Calculated properties

| Compound | System | Functional | Remark | Stable charge across the gap of Si0.75Ge0.25 [e] |
|---|---|---|---|---|
| SiO2/Si0.75Ge0.25(001) strained to Si | Si dangling bond (backed by two Si and one Ge, a centre of the Pb family) with B in place of the Si near the interface, at a depth of 0.9 Å in the Si0.75Ge0.25 from interface 1 | r2SCAN | one site in one model; shallow levels aren't counted | 0.00 |